First-principles data

| Crystal | Space group | System | Theory | Result |
|---|---|---|---|---|
| MgSc8(SH)6Se2S8 | C2 | (20-1) surface | r2SCAN meta-GGA | E_surf 0.49 J/m2 |
| KV5O8 | C2/m | - | r2SCAN meta-GGA | shear modulus 48 GPa; Young's modulus 125 GPa |